Calculated properties

MS2 gives Li2AlGaSSe3 (P1) (remark: doubtful: it includes the strain energy of another functional's geometry) a formation enthalpy of -1.13 eV atom⁻¹. HSE06 gives orthorhombic ordered Ga2Te0.75Se0.25 (Amm2) (remark: doubtful: it includes the strain energy of another functional's geometry) a formation enthalpy of -0.06 eV atom⁻¹. r²SCAN gives rhombohedral Hg3 Mg2 S1 Se4 (R3m) a formation enthalpy of -0.73 eV atom⁻¹. r²SCAN+rVV10 predicts that monoclinic C8 Mo1 Nb1 Si2 Ti4 (Pm) (remark: doubtful: it includes the strain energy of another functional's geometry) has a formation enthalpy of -0.13 eV atom⁻¹. MACE-MPA-0 (machine-learned potential) predicts that orthorhombic Co5 Ni1 Ti6 (Immm) has a formation enthalpy of -0.38 eV atom⁻¹. LDA gives monoclinic Ir2 W1 (C2/m) a formation enthalpy of -0.24 eV atom⁻¹. rev-vdW-DF2 gives hexagonal Bi2 Fe1 Zr6 (P-62m) (remark: doubtful: it includes the strain energy of another functional's geometry) a formation enthalpy of -0.36 eV atom⁻¹. PBEsol predicts that triclinic In4 O11 Ta2 (P-1) has a formation enthalpy of -2.09 eV atom⁻¹. HSE06 predicts that trigonal Cd1 Se2 Te1 Zn2 (P3m1) has a formation enthalpy of -0.71 eV atom⁻¹. AM05 gives monoclinic Au2 Ge1 Hg1 S3 Se1 (Cm) a formation enthalpy of -0.07 eV atom⁻¹. PBEsol gives monoclinic Ba3 P4 Pd2 (C2/m) a formation enthalpy of -0.99 eV atom⁻¹. PBEsol gives monoclinic Bi3 Cu2 P1 Si2 (C2) a formation enthalpy of 0.22 eV atom⁻¹. PBEsol gives tetragonal Au3 Hf2 Rh1 (P4mm) a formation enthalpy of -0.70 eV atom⁻¹. r²SCAN gives CoNiCu (P3m1) (remark: doubtful: it includes the strain energy of another functional's geometry) a formation enthalpy of 0.06 eV atom⁻¹. RPA@PBEsol predicts that tetragonal Al1 Mn2 Si1 (I4/mmm) (moments aligned ferromagnetically) (remark: doubtful: it includes the strain energy of another functional's geometry) has a formation enthalpy of -0.24 eV atom⁻¹. optB86b-vdW gives cubic Cu6 Lu1 O8 (Fm-3m) (remark: doubtful: it includes the strain energy of another functional's geometry) a formation enthalpy of -1.22 eV atom⁻¹.